Calculated properties

rhombohedral NbSe₂ [R3m] was studied in rev-vdW-DF2, where its formation enthalpy equals -0.87 eV atom⁻¹.

Within r²SCAN, hexagonal Sc₂Cu₄Al₃Ga₃ [P6/mmm] (2 + 2 superlattice) is found to have a formation enthalpy of -0.35 eV atom⁻¹.

Within r²SCAN, monoclinic AgGa₂S₃Br [Cm] is found to have a formation enthalpy of -0.76 eV atom⁻¹.

Within TM, orthorhombic TaSi₂ [Pnma] (remark: doubtful: it includes the strain energy of another functional's geometry) is found to have a formation enthalpy of -0.53 eV atom⁻¹. In the lab, TaSi2 (P6222) shows a formation enthalpy of -28.466 kcal/mol, or -0.41147 eV/atom (298 K).

ReAlSi [P4/nmm] was studied in GGA-PBEsol, where its formation enthalpy equals -0.51 eV atom⁻¹.

Within r²SCAN, cubic KRuO₃ [Pm3̄m] is found to have a formation enthalpy of -1.35 eV atom⁻¹.

LaScAg2Cd2P4 [P3m1] (2 + 2 superlattice) was studied in PET-OMat-S (machine-learned potential), where its formation enthalpy equals -0.61 eV atom⁻¹.

Ru3AsP [P-3m1] (2 + 2 superlattice) was studied in PET-OMAD-S (machine-learned potential), where its formation enthalpy equals -0.27 eV atom⁻¹.

BaSrMgZnSi2 [Pmm2] (1 + 1 superlattice) was studied in AM05 (remark: doubtful: it includes the strain energy of another functional's geometry), where its formation enthalpy equals -0.41 eV atom⁻¹.

Within HSE06, cubic Nb₃Rh [Pm3̄n] is found to have a formation enthalpy of -0.39 eV atom⁻¹.

rhombohedral Mg₄PdPtCu₆ [R3̄m] (1 + 1 superlattice) was studied in HSE06 (remark: doubtful: it includes the strain energy of another functional's geometry), where its formation enthalpy equals -0.36 eV atom⁻¹.

Within RPA@r2SCAN, HfZrB4 [P6/mmm] (1 + 1 superlattice) is found to have a formation enthalpy of -1.05 eV atom⁻¹.

monoclinic Sr₂AgMg [P2₁/m] was studied in vdW-DF-cx, where its formation enthalpy equals -0.18 eV atom⁻¹.

hexagonal Ni₂C [P6₃/mmc] was studied in SevenNet-0 (machine-learned potential), where its formation enthalpy equals 0.44 eV atom⁻¹.

Within r2SCAN+D3(BJ), CrB-type YGe (remark: doubtful: it includes the strain energy of another functional's geometry) is found to have a formation enthalpy of -1.03 eV atom⁻¹.

Within GGA-PBEsol, rhombohedral LiSmTeSe [R3̄m] (2 + 2 superlattice) is found to have a formation enthalpy of -1.37 eV atom⁻¹.

Fe4Pt6CoNi [P4/mmm] (1 + 1 superlattice) was studied in PET-OMat-S (machine-learned potential), where its formation enthalpy equals -0.19 eV atom⁻¹.

Within GGA-PBEsol, monoclinic Mo₂NiPt [P2/m] (4 + 4 superlattice) is found to have a formation enthalpy of -0.17 eV atom⁻¹.

Within r²SCAN, tetragonal TaNbMo₆ [P4/mmm] (1 + 1 superlattice) is found to have a formation enthalpy of -0.11 eV atom⁻¹.

Within PET-OMAD-S (machine-learned potential), rhombohedral Ti₂Pd₃Pt₃ [R3̄m] (1 + 1 superlattice) is found to have a formation enthalpy of -0.80 eV atom⁻¹.

Within PET-OMat-S (machine-learned potential), orthorhombic Hf₄In [Immm] is found to have a formation enthalpy of -0.08 eV atom⁻¹.

CuAgIn2Te4 [Pm] (1 + 1 superlattice) was studied in HSE06, where its formation enthalpy equals -0.36 eV atom⁻¹.

Within revTPSS, RbScSe2 [R3m] (remark: doubtful: it includes the strain energy of another functional's geometry) is found to have a formation enthalpy of -1.68 eV atom⁻¹.

monoclinic AgAuCu₄ [C2/m] (2 + 2 superlattice) was studied in GGA-PBEsol, where its formation enthalpy equals 0.02 eV atom⁻¹.

monoclinic SrC₂ [C2/m] was studied in rMS-RPBEl, where its formation enthalpy equals -0.11 eV atom⁻¹. Experimentally, SrC2 (tetragonal, I4/mmm) has a formation enthalpy of -84.5 kJ/mol (298 K).

MgPbP2 [I-42d] was studied in GGA-PBEsol, where its formation enthalpy equals -0.07 eV atom⁻¹.

Within GGA-PBEsol, triclinic Rh₂SnSiS₂ [P1̄] (4 + 4 superlattice) is found to have a formation enthalpy of -0.60 eV atom⁻¹.

Within GGA-PBEsol, Zr3Ta3AlIr [R32] (2 + 2 superlattice) is found to have a formation enthalpy of -0.29 eV atom⁻¹.

monoclinic Mo₂RuPtSi₂ [P2₁/c] (2 + 2 superlattice) was studied in r2SCAN+SOC (remark: doubtful: it includes the strain energy of another functional's geometry), where its formation enthalpy equals -0.46 eV atom⁻¹.

Within HSE06, monoclinic Y₂SnGe [C2/m] (2 + 2 superlattice) is found to have a formation enthalpy of -0.92 eV atom⁻¹.

Within SCAN+rVV10, monoclinic LaBrClI [Pm] (1 + 1 superlattice) (remark: doubtful: it includes the strain energy of another functional's geometry) is found to have a formation enthalpy of -2.45 eV atom⁻¹.

Within HSE06, tetragonal Sr₂Pt₆BC [P4mm] (1 + 1 superlattice) is found to have a formation enthalpy of -0.49 eV atom⁻¹.